Calculated properties

Ni3AgSn2Sb (space group Cm) by HSE06 (remark: doubtful: it includes the strain energy of another functional's geometry) -> formation enthalpy -0.1 eV/atom
Rh-Al compound Rh4Al (space group I4/m) by r2SCAN+D3(BJ) -> formation enthalpy -0.4 eV/atom
NiCuTe (nickel copper telluride) (space group P4/nmm) by PET-OMat-S (machine-learned potential) -> formation enthalpy -0.1 eV/atom
Ta2NbVS10 (space group Pm) by rVV10 -> formation enthalpy -0.8 eV/atom
Cu2HfSe3 (copper hafnium selenide) (space group P21/m) by LDA (remark: doubtful: it includes the strain energy of another functional's geometry) -> formation enthalpy -0.7 eV/atom
La4YSe5 (lanthanum yttrium selenide) (space group I4/mmm) by vdW-DF2 (remark: doubtful: it includes the strain energy of another functional's geometry) -> formation enthalpy -1.9 eV/atom
Nb4VC5 (niobium vanadium carbide) (space group C2/m) by r2SCAN -> formation enthalpy -0.6 eV/atom
BGa4P5 (space group R3m) by rMS-RPBEl (remark: doubtful: it includes the strain energy of another functional's geometry) -> formation enthalpy -0.3 eV/atom